According to r²SCAN+rVV10, AgV3Se6 (P-31m) (element: Ag) has an avg. E_bind of Ag in the lattice of -0.15 eV atom⁻¹, a volume expansion on Ag insertion, relative to the empty host of 14.1 %, an energy above competing phases after complete Ag removal of 10 meV atom⁻¹, an average Ag binding energy of -0.15 eV and an energy above the convex hull with all silver removed of 10 meV atom⁻¹.